DFT results

* Al4CuPt (I422, #97), Ag at the Pt position, sublattice concentration 1/4: DFT-PBEsol a-axis lattice constant 6.111 angstrom, lattice constant c 4.952 angstrom, mean dopant-site bond length (CN = 10) 2.631 angstrom, ΔV/V (per-atom volumes) 1.128 %
* BS3Tl (P21/c, #14), (0 1 0) surface plane, 5.9 Å thin film: r2SCAN+rVV10 (remark: doubtful: it includes the strain energy of another functional's geometry) surface energy γ 0.20 J/m2
* GaB3Sb2P2 (Cmm2): MACE-MPA-0 (machine-learned potential) (remark: doubtful: it relaxed to a cell whose proportions differ from the given one's by over 8%) heat of formation 0.11 eV per atom
* CdPb3S6Sn2 (Pm, #6): DFT-PBE (remark: doubtful: the gap is so narrow that the bands may be inverted) harmonic average of the effective mass of holes over crystal directions 0.126 mₑ
* AlGa2In3N6 (Cm, #8), C at the N position (site 6 of 6), 8.33% C doping: DFT-PBEsol calculated widest band gap in the vicinity of the Fermi level 0.393 eV, calculated occupied-unoccupied gap 0.000 eV
* BiGa2Sb (I-42d, #122), Sn at the Bi position, sublattice concentration 1/8: BLYP+D3 calculated occupied-unoccupied gap 0.000 eV
* hexagonal zinc sulfide, (11-20) surface plane, 7.7 Å thin film: DFT-PBE electron affinity 3.57 eV [observed: ZnS (zincblende, F-43m): electron affinity 3.9 eV]
* zirconium pentatelluride (ZrTe5) (Cmcm, #63), nanosheet, 1L: DFT (LDA) work function φ 4.57 eV
* AlBi2O6Sc (R3, #146): DFT (LDA) mean atomic volume 11.9 Å³/atom
* niobium carbide (NbC) (F-43m, #216), neutral interstitial H atom, cell size N_atoms = 32: DFT-PBE maximum host-atom displacement 0.075 angstrom
* zinc blende mercury sulfide, (1 1 0) surface plane, 10.4 Å thin film: DFT-PBEsol surface energy γ 0.25 J/m2
* WMoSe4 (Pmmn), sheet, 1 layer: rev-vdW-DF2 electron affinity 3.92 eV
* Mg3Zn2O5 (Immm), (001) surface, 7.5 Å film: MACE-MPA-0 (machine-learned potential) surface energy γ 1.97 J/m2
* anti-K2NiF4-type As2Ca4O, (1 0 0) surface plane, 6.7 Å thin film: PET-MAD-S 1.6 (machine-learned potential) surface energy γ 1.12 J/m2
* NbRu2Al (P4/mmm), neutral Ru vacancy, 32-atom cell: DFT-PBE average nearest-neighbor outward relaxation at the defect site -0.038 angstrom, maximum host-atom displacement 0.103 angstrom
* ordered SnS1.5Te0.25Se0.25 (R3m, #160): DFT-PBE θD from elastic constants 241.1 K
* AsFMo (R3m, #160): PET-MAD-S 1.6+D3(BJ) (machine-learned potential) heat of formation -0.99 eV per atom
* tetragonal tin monoxide, nanosheet, 4-layer slab: PBE+D3(BJ) electron affinity 3.92 eV [observed: SnO (P4/nmm): electron affinity 3.8 eV (printed film about 4 nm thick, UPS)]
* vacancy-ordered double perovskite cesium hexachlorotungstate(IV): DFT-PBE (remark: doubtful) DOS near EF (about ±0.4 eV) 0.794 states/eV per atom
* cubic tungsten trioxide, neutral interstitial Cu atom, cell size N_atoms = 32: DFT-r2SCAN calculated occupied-unoccupied gap 0.000 eV
* ordered Hf0.25Zr0.75O2 (Pmm2, #25), Nb at the Zr position (site 2 of 2), sublattice concentration 1/6: DFT-PBEsol M_tot per cell 1 μ_B, maximum local spin moment 0.716 μ_B
* cobalt disilicide (CoSi2), film with its surfaces parallel to the (110) planes, about 10 Å thick, with nickel in place of the outermost cobalt: DFT-PBE work function φ 4.72 eV
* AsB6P4Sb (C222, #21): DFT (LDA) (remark: doubtful: it includes the strain energy of another functional's geometry) heat of formation -0.17 eV per atom
* CCaFKO3 (P-6m2, #187), (11-20) surface plane, 7.7 Å thin film: vdW-DF2 VBM depth below vacuum 5.89 eV